{"formula": "AuPd2CuSn2", "sg": "P3m1", "xc": "PBEsol", "volume [Å³/atom]": 16.7}